Simulation summary

B2 ZrPd (Pm-3m) by r2SCAN => crystallographic density Dx 8.82 g/cm^3, cohesive energy (E_coh) 5.47 eV per atom, density of states at the Fermi energy 1.085 per eV per atom
orthorhombic AgCl4CuZn (Cmcm) by HSE06 => computed minimum vertical gap between the valence and conduction bands 3.00 eV